Simulation summary

The (010) surface plane of Zn6AuPt2 [#12] (5.7 Å thin film) was studied in HSE12s (remark: doubtful: it includes the strain energy of another functional's geometry), where its specific surface energy equals 1.25 J/m^2.
The (001) surface plane of CdTl2GeS4 [#121] (9.7 Å thin film) was studied in DFT-LDA (remark: doubtful: it includes the strain energy of another functional's geometry), where its specific surface energy equals 1.00 J/m^2.
The (100) surface plane of Zn3Cd2S4Se [#44] (5.9 Å thin film) was studied in DFT (PBEsol), where its specific surface energy equals 0.48 J/m^2.
Within HSE06 hybrid DFT, the (11-20) surface plane of AuMgBa2 [#160] (14.2 Å thin film) (remark: doubtful: it includes the strain energy of another functional's geometry) is found to have a specific surface energy of 0.42 J/m^2.